Calculated properties

Q: What does MACE-MPA-0 (machine-learned potential) give for the (001) facet of ZrSrO₃ [#62] (5.8 Å thick film)?
A: The surface energy σ is 0.95 J/m^2.

Q: What does r²SCAN+D3(BJ) give for TaNb3S4Se4 [P3m1]?
A: The lattice parameter along the a axis is 3.392 Å and the c is 24.77 Å.